rev-vdW-DF2 predicts that Al(C2H5)2(iPr-amd) adsorbed on Al-terminated NiAl(100) (iPr-amd: N,N'-diisopropylacetamidinate) (remark: a bond is so stretched that an adsorbate may be little more than its pieces) has a zero-point energy change on adsorption of -0.02 eV, a net Bader charge on the adsorbate of -2.91 e, a work function change on adsorption (one adsorbate per 1.49 nm²) of -0.80 eV and a highest harmonic wavenumber of the adsorbate of 3079 cm-1.